Computed values

Task: estimate the r2SCAN result for Pb replacing In (PbIn) (site 1 of 5) in AlIn₇Ba₂ in C222 (1 in 21).
Answer: DOS within ~0.4 eV of EF 0.287 states/eV per atom

Q: What does r2SCAN give for Ag replacing Au (AgAu) in AuRuNb₆ in Pm3̄ (1 in 4)?
A: The DOS within ~0.4 eV of EF is 0.762 states/eV per atom.

Task: estimate the r2SCAN result for a neutral Bi-site vacancy (VBi) in BiAs₃ in R3̄m (32-atom cell) (remark: doubtful: it relaxed to a cell whose proportions differ from the given one's by over 8%).
Answer: DOS within ~0.4 eV of EF 0.255 states/eV per atom

Task: estimate the vdW-DF2 result for Ag replacing Mo (AgMo) in Cr3Si-type trimolybdenum silicide (1 in 24) (remark: doubtful: the average over energy may be far from the value at the Fermi level itself, and can even change the other way).
Answer: DOS within ~0.4 eV of EF 0.540 states/eV per atom

Task: estimate the PBEsol result for V₈N in P4₂/mnm.
Answer: DOS within ~0.4 eV of EF 1.030 states/eV per atom

Task: estimate the HSEsol result for Cu replacing Ni (CuNi) (site 3 of 4) in Ni₄PdPtFe₆ in P4mm (25% Cu).
Answer: DOS within ~0.4 eV of EF 0.439 states/eV per atom, near-EF spin polarization -52.27 %, total spin magnetic moment of the cell 21.53 μB and maximum site-projected spin moment 3.312 μB

Q: What does HSE06 give for Zn replacing Cu (ZnCu) (next to 8 Cu and 4 Rh) in Cu₅Rh₂ in P1̄ (1 in 20)?
A: The DOS within ~0.4 eV of EF is 0.497 states/eV per atom.

Task: estimate the BEEF-vdW result for Mg9La17Y in I4mm.
Answer: DOS within ~0.4 eV of EF 1.335 states/eV per atom